Calculated properties

NpRh2Ge2 (I4/mmm, tetragonal) by rVV10 → formation energy per atom -0.6 eV atom⁻¹